Simulation summary

SnCdSSe in R3m / r²SCAN / volume per atom 23.9 Å³/atom